{"formula": "orthorhombic Zr5Ge4", "sg": "No. 62", "case": "point defect O_i", "xc": "r²SCAN", "interstitial oxygen binding energy [eV]": 3.29, "effective volume of one added oxygen atom [Å3]": 6.5, "net spin moment change of the simulation cell after inserting one oxygen atom [Bohr magnetons]": 0.00}
{"formula": "orthorhombic TiGeSb", "sg": "No. 62", "case": "point defect O_i", "xc": "r²SCAN", "interstitial oxygen binding energy [eV]": 1.92, "effective volume of one added oxygen atom [Å3]": 12.1, "net spin moment change of the simulation cell after inserting one oxygen atom [Bohr magnetons]": 0.00}
{"formula": "Hf9GeSi4", "sg": "I4/mcm", "case": "interstitial O", "xc": "r²SCAN", "interstitial oxygen binding energy [eV]": 4.82, "effective volume of one added oxygen atom [Å3]": 6.5, "net spin moment change of the simulation cell after inserting one oxygen atom [Bohr magnetons]": 0.00}
{"formula": "orthorhombic TiIrGe", "sg": "No. 62", "case": "point defect O_i", "xc": "r²SCAN", "interstitial oxygen binding energy [eV]": 1.68, "effective volume of one added oxygen atom [Å3]": 9.1, "net spin moment change of the simulation cell after inserting one oxygen atom [Bohr magnetons]": 0.00}
{"formula": "Ca8Mg5Fe2Si16O48", "sg": "C2", "case": "interstitial O", "xc": "r2SCAN+U", "interstitial oxygen binding energy [eV]": -1.16, "effective volume of one added oxygen atom [Å3]": 4.0, "net spin moment change of the simulation cell after inserting one oxygen atom [Bohr magnetons]": 0.00, "absolute value of the volume change upon addition of a single oxygen atom [Å3]": 4.0}
{"formula": "rhombohedral Ti8VB18", "sg": "No. 166", "case": "point defect O_i", "xc": "r²SCAN", "interstitial oxygen binding energy [eV]": -2.26, "effective volume of one added oxygen atom [Å3]": 11.3, "net spin moment change of the simulation cell after inserting one oxygen atom [Bohr magnetons]": 0.00}
{"formula": "monoclinic Cs2Cd2O3", "sg": "No. 14", "case": "point defect O_i", "xc": "SCAN", "remark": "in a cell of 14 atoms", "interstitial oxygen binding energy [eV]": -0.09, "effective volume of one added oxygen atom [Å3]": 18.6}
{"formula": "hexagonal Zr2Sn", "sg": "No. 194", "case": "point defect O_i", "xc": "GGA-PBEsol", "interstitial oxygen binding energy [eV]": 3.10, "effective volume of one added oxygen atom [Å3]": 11.1, "net spin moment change of the simulation cell after inserting one oxygen atom [Bohr magnetons]": 0.00}
{"formula": "orthorhombic TiRhGe", "sg": "No. 62", "case": "point defect O_i", "xc": "r²SCAN", "interstitial oxygen binding energy [eV]": 2.09, "effective volume of one added oxygen atom [Å3]": 8.4, "net spin moment change of the simulation cell after inserting one oxygen atom [Bohr magnetons]": 0.00}
{"formula": "C54 TiGe2", "case": "point defect O_i", "xc": "r²SCAN", "interstitial oxygen binding energy [eV]": 0.87, "effective volume of one added oxygen atom [Å3]": 13.8, "net spin moment change of the simulation cell after inserting one oxygen atom [Bohr magnetons]": 0.00}
{"formula": "BaSr11Fe8O24", "sg": "C2/m", "case": "interstitial O", "xc": "r²SCAN", "remark": "may include the filling of a band", "interstitial oxygen binding energy [eV]": 1.20}
{"formula": "orthorhombic Ba8Y4Cu12O25", "sg": "No. 47", "case": "point defect O_i", "xc": "r²SCAN", "interstitial oxygen binding energy [eV]": 1.05, "effective volume of one added oxygen atom [Å3]": 0.3, "net spin moment change of the simulation cell after inserting one oxygen atom [Bohr magnetons]": 0.00, "absolute value of the volume change upon addition of a single oxygen atom [Å3]": 0.3}
{"formula": "Zr2In", "sg": "P63/mmc", "case": "interstitial O", "xc": "r²SCAN", "interstitial oxygen binding energy [eV]": 4.16, "effective volume of one added oxygen atom [Å3]": 8.6, "net spin moment change of the simulation cell after inserting one oxygen atom [Bohr magnetons]": 0.00}
{"formula": "hexagonal Hf5Si3B", "sg": "No. 193", "case": "point defect O_i", "xc": "r²SCAN", "interstitial oxygen binding energy [eV]": 2.65, "effective volume of one added oxygen atom [Å3]": 7.7, "net spin moment change of the simulation cell after inserting one oxygen atom [Bohr magnetons]": 0.00}
{"formula": "BaSrMn2O5", "sg": "Pbam", "case": "interstitial O", "xc": "r2SCAN+U", "interstitial oxygen binding energy [eV]": 1.36, "effective volume of one added oxygen atom [Å3]": -3.8, "net spin moment change of the simulation cell after inserting one oxygen atom [Bohr magnetons]": 0.00, "absolute value of the volume change upon addition of a single oxygen atom [Å3]": 3.8}
{"formula": "hexagonal Hf5Ir3B", "sg": "No. 193", "case": "point defect O_i", "xc": "GGA-PBEsol", "interstitial oxygen binding energy [eV]": 3.08, "effective volume of one added oxygen atom [Å3]": 8.3, "net spin moment change of the simulation cell after inserting one oxygen atom [Bohr magnetons]": 0.00}